DFT results

MS2 predicts that Zr substituting for Sc (next to 1 C, 1 N and 4 O) in CNO$_2$Sc$_4$ [I4/mmm] (1 in 16) has a density of states within about 0.4 eV of the Fermi level of 0.202 states/eV per atom.

LDA gives Se substituting for S (site 2 of 6) in Hf5S6Te4 [P3m1] (1 in 18) (remark: doubtful: the average over energy may be far from the value at the Fermi level itself, and can even change the other way) a density of states within about 0.4 eV of the Fermi level of 0.274 states/eV per atom.

HSE06 gives Au$_8$CaPt$_4$ [C2/m] a density of states within about 0.4 eV of the Fermi level of 0.329 states/eV per atom.

PBEsol predicts that LaZn2Al2 [I4/mmm] has a density of states within about 0.4 eV of the Fermi level of 0.322 states/eV per atom.

PBEsol predicts that Sn substituting for Ti (site 2 of 3) in ZrTiN2 [C2] (1 in 8) has a density of states within about 0.4 eV of the Fermi level of 0.396 states/eV per atom.

HSE06 predicts that ClCs$_2$I$_5$Nb [I4mm] has a density of states within about 0.4 eV of the Fermi level of 0.339 states/eV per atom.

r2SCAN predicts that CaPd$_6$Y [P$\bar{6}$m2] has a density of states within about 0.4 eV of the Fermi level of 0.668 states/eV per atom.

r2SCAN gives Au substituting for Rh in Nb6MnRh [Pm-3] (1 in 4) a density of states within about 0.4 eV of the Fermi level of 0.851 states/eV per atom.

r²SCAN+SOC gives Hf substituting for Ti in full-Heusler Ni$_2$SnTi (1 in 8) a density of states within about 0.4 eV of the Fermi level of 0.600 states/eV per atom.

HISS predicts that Fe substituting for Pt in BPt$_2$ [P6$_3$/mmc] (1 in 16) has a density of states within about 0.4 eV of the Fermi level of 0.354 states/eV per atom, a spin polarisation near the Fermi level of -5.89 %, a net spin moment of the cell of 3.79 μB and a largest spin moment on one atom of 3.043 μB.

optPBE-vdW predicts that AlHf$_4$P [I422] has a density of states within about 0.4 eV of the Fermi level of 0.494 states/eV per atom.

r2SCAN predicts that N$_3$OZr$_{12}$ [P312] has a density of states within about 0.4 eV of the Fermi level of 0.708 states/eV per atom and an energy of mixing from Zr3O and Zr3N in the P-31c structure of -0.266 meV/atom.

r²SCAN+D3(BJ)-ATM gives vanadium substituting for Al in CsCl-type AlPd (1 in 16) a density of states within about 0.4 eV of the Fermi level of 0.371 states/eV per atom, a spin polarisation near the Fermi level of 14.43 %, a net spin moment of the cell of 3.367 μB and a largest spin moment on one atom of 2.533 μB.

OFR2 predicts that Zr2NiGe2 [C2/m] has a density of states within about 0.4 eV of the Fermi level of 0.520 states/eV per atom.

HISS gives a neutral In vacancy in In$_2$Mg$_6$N [Fm$\bar{3}$m] (72-atom cell) a density of states within about 0.4 eV of the Fermi level of 0.328 states/eV per atom.

MS-B86bl gives Sb substituting for Si (next to 3 Ge and 1 Sn) in Si2GeSn [R-3m] (1 in 16) a density of states within about 0.4 eV of the Fermi level of 0.164 states/eV per atom.